crystal, symmetry, case, theory, remark, result
AuAl2, Fm-3m, "Zr migration by the vacancy mechanism, on Al's site, paired with a vacancy of Al, rich limits set by the pure elements or spontaneous vacancies, ignoring other compounds", r2SCAN, this method missed its lab check; diffusion in real samples may be far faster, activation energy of diffusion with equilibrium vacancies (Au-rich) 1.97 eV; activation energy of diffusion with equilibrium vacancies (Al-rich) 2.70 eV
V2N, P-31m, "Zn migration by the vacancy mechanism, on V's site, paired with a vacancy of V, rich limits set by the pure elements or spontaneous vacancies, ignoring other compounds", r2SCAN, this method missed its lab check; a structure wasn't relaxed in its final electronic state; diffusion in real samples may be far faster, activation energy of diffusion with equilibrium vacancies (V-rich) 5.22 eV; activation energy of diffusion with equilibrium vacancies (N-rich) 3.58 eV
CHf, "Fm-3m, #225", "vacancy-mediated migration of nickel, on Hf's site, paired with a vacancy of Hf, rich limits set by the pure elements or spontaneous vacancies, ignoring other compounds", RPBE on r2SCAN geometries, the same calculation in r2SCAN missed its lab check; a lower path may be missing; diffusion in real samples may be far faster, activation energy of diffusion with equilibrium vacancies (Hf-rich) 9.64 eV; activation energy of diffusion with equilibrium vacancies (C-rich) 8.52 eV
Ag, "Fm-3m, #225", "vacancy-mediated migration of nickel, on Ag's site, paired with a vacancy of Ag", RPBE on r2SCAN geometries, the same calculation in r2SCAN missed its lab check on differences between solutes, activation energy of diffusion with equilibrium vacancies 1.55 eV; activation energy of diffusion at a fixed vacancy concentration 0.91 eV
AlMo3, "Pm-3n, #223", "vacancy-mediated migration of cadmium, on Mo's site, paired with a vacancy of Mo, rich limits set by the pure elements or spontaneous vacancies, ignoring other compounds", RPBE on r2SCAN geometries, the same calculation in r2SCAN missed its lab check; an upper bound; diffusion in real samples may be far faster, activation energy of diffusion with equilibrium vacancies (Mo-rich) 5.27 eV; activation energy of diffusion with equilibrium vacancies (Al-rich) 4.97 eV
AlSc, "Pm-3m, #221", "vacancy-mediated migration of zirconium, on Sc's site, paired with a vacancy of Sc, rich limits set by the pure elements or spontaneous vacancies, ignoring other compounds", optB86b-vdW on r2SCAN geometries, "the same calculation in r2SCAN missed its lab check; the whole cell distorts, so it may depend on the cell's size; diffusion in real samples may be far faster", activation energy of diffusion with equilibrium vacancies (Sc-rich) 2.64 eV; activation energy of diffusion with equilibrium vacancies (Al-rich) 1.69 eV
AlCTi2, "P63/mmc, #194", "vacancy-mediated migration of gallium, on Al's site, paired with a vacancy of Al", RPBE on r2SCAN geometries, the same calculation in r2SCAN missed its lab check; diffusion in real samples may be far faster, activation energy of diffusion with equilibrium vacancies (against bulk Al) 3.52 eV
MoSi2, "I4/mmm, #139", "vacancy-mediated migration of yttrium, on Mo's site, paired with a vacancy of Mo, rich limits set by the pure elements or spontaneous vacancies, ignoring other compounds", RPBE on r2SCAN geometries, the same calculation in r2SCAN missed its lab check; may not be converged with the cell's size; an upper bound; diffusion in real samples may be far faster, activation energy of diffusion with equilibrium vacancies (Mo-rich) 8.58 eV; activation energy of diffusion with equilibrium vacancies (Si-rich) 7.20 eV